Calculated properties

a single Cu adatom on Mo(110) with Zn in a quarter of its top layer by RPBE (remark: not checked against measurements; the added element's arrangement is assumed) -> ΔE_hop, easy direction 0.409 eV, E_a for exchange with a surface atom 0.777 eV
a single Cu adatom on W(110) with Pt in a quarter of its top layer by RPBE (remark: not checked against measurements; the added element's arrangement is assumed) -> ΔE_hop, easy direction 0.350 eV, E_a for exchange with a surface atom 0.437 eV
a single Mo adatom on Cu(100) under 3% of biaxial compression by DFT (PBEsol) (remark: not checked against measurements) -> ΔE_hop, easy direction 0.504 eV
isolated Cu atom on Ir(111) precovered with 1/4 monolayer of O by DFT (PBEsol) (remark: not checked against measurements; the added element's arrangement is assumed) -> ΔE_hop, easy direction 0.331 eV
a single Mo adatom on Al(110) by r2SCAN+rVV10 (remark: this method missed its lab check on barriers; the adatom is metastable, as it's lower once it enters or rearranges the surface) -> ΔE_hop, easy direction 0.135 eV, E_a for exchange with a surface atom 0.135 eV
Ag/Ta(110) (single adatom) by RPBE (remark: the same calculation in r2SCAN+rVV10 missed its lab check on barriers) -> ΔE_hop, easy direction 0.235 eV
Mo/Ru(10-10) (single adatom) by RPBE (remark: the same calculation in r2SCAN+rVV10 missed its lab check on barriers; the slab's magnetism may be an artefact) -> ΔE_hop, easy direction 0.387 eV, surface migration energy by the hopping mechanism, second easiest direction 0.993 eV
adsorbed Ru monomer on Ti(0001) stretched biaxially by 3% by DFT (PBEsol) (remark: not checked against measurements) -> ΔE_hop, easy direction 0.338 eV, E_a for exchange with a surface atom 0.789 eV
single cobalt adatom on cobalt (0001) with a quarter-monolayer sulfur coverage by RPBE (remark: not checked against measurements; the added element's arrangement is assumed) -> ΔE_hop, easy direction 0.569 eV
single silicon adatom on the bare NiSi(010) surface indexed in the Pnma setting with b as the smallest lattice parameter by rev-vdW-DF2 (remark: the same calculation in r2SCAN+rVV10 missed its lab check on barriers; the thin slab distorts; the surface is metastable, as it has a lower form) -> ΔE_hop, easy direction 0.939 eV, surface migration energy by the hopping mechanism, second easiest direction 1.099 eV
individual ruthenium atom adsorbed on Si(111) whose outermost atoms are each terminated by one chlorine atom by HSE06//r2SCAN+rVV10 (remark: the same calculation in r2SCAN+rVV10 missed its lab check on barriers; the adatom is metastable, as it's lower once it enters or rearranges the surface; it may sink or react before it hops; it lies within the top layers, so is no ordinary adatom; may depend on the cell and k-mesh; assumes that the spin changes freely along the path) -> ΔE_hop, easy direction 0.627 eV
adsorbed Cu monomer on ML 1T-SnS2 by HSE06//r2SCAN+rVV10 (remark: the same calculation in r2SCAN+rVV10 missed its lab check on barriers; may depend on the cell and k-mesh) -> ΔE_hop, easy direction 0.644 eV
a single Mn adatom on bare θ-TaN(0001), ending in Ta by rev-vdW-DF2 (remark: the same calculation in r2SCAN+rVV10 missed its lab check on barriers) -> ΔE_hop, easy direction 0.041 eV
Ir/Rh(100) (single adatom) by DFT (PBEsol) (remark: the same calculation in r2SCAN+rVV10 missed its lab check on barriers; functionals disagree on its spin) -> ΔE_hop, easy direction 1.242 eV, E_a for exchange with a surface atom 1.008 eV